DFT results

crystal, space group, system, functional, remark, result
As2Se3, C2/m, "interstitial W, in the growth that favours it most, with chemical potentials relative to the elements of -1.43 eV for W", r2SCAN+rVV10 with HSE06 band edges, a lower state may be missing; not checked against measurements, "defect formation energy ΔHD,q (q = +6, EF = EV) 1.06 eV; defect formation energy ΔHD,q (q = +4, EF = EV) 1.03 eV; defect formation energy ΔHD,q (q = +3, EF = EV) 2.02 eV; defect formation energy ΔHD,q (q = +2, EF = EV) 2.05 eV; defect formation energy ΔHD,q (q = +1, EF = EV) 2.63 eV; defect formation energy ΔHD,q (q = 0, EF = EV) 3.22 eV"
H_i in a-InGaZnO4 (quench rate 3 K/ps), -, "N = 168 atoms, sample 6, EF − E_CBM = 0, with respect to ½H2", r2SCAN, a learned potential made the glass; not checked against measurements, "formation energy of the most favorable site in the +1 charge state -1.34 eV; most-stable-site formation energy (charge -1, only hydridic H counted at -1) 1.01 eV"